Q: What does HSE06 hybrid DFT give for N on Ga's site in wurtzite GaN (P63mc) (charge +3, spin 1/2, about Cs symmetry, nucleus: Ga with 4 N at 1.93 to 1.95 Å, 1.95 Å from the atom with the most spin)?
A: The quadrupole coupling eQVzz/h of ⁶⁹Ga is 13.5 MHz, the field-gradient asymmetry η is 0.49, the net spin on the atom (in its Voronoi cell) is -0.002 electrons, the net s spin on the atom (in its PAW sphere) is -0.005 electrons, the net p spin on the atom (in its PAW sphere) is -0.010 electrons and the net d spin on the atom (in its PAW sphere) is 0.010 electrons.

Task: estimate the r2SCAN on HSE06 geometries result for a native O interstitial (O_i) in monoclinic gallium oxide (charge -1, spin 1/2, about Ci symmetry, nucleus: Ga with 6 O at 1.93 to 2.15 Å, 2.53 Å from the atom with the most spin, mean of 2 alike) (remark: this charge is never the stable one).
Answer: quadrupole coupling eQVzz/h of ⁶⁹Ga 19.7 MHz and net spin on the atom (in its Voronoi cell) -0.005 electrons

Q: What does HSE06 hybrid DFT give for Ga on Zn's site next to a vacancy of Zn in InGaZnO4 (P2/m) (Ga and Zn ordered in rows, charge 0, spin 1/2, about Cs symmetry, nucleus: Ga with 5 O at 1.86 to 2.15 Å, 4.47 Å from the atom with the most spin, mean of 2 alike) (remark: this charge is never the stable one)?
A: The quadrupole coupling eQVzz/h of ⁶⁹Ga is 14.2 MHz, the field-gradient asymmetry η is 0.24 and the net spin on the atom (in its Voronoi cell) is 0.000 electrons.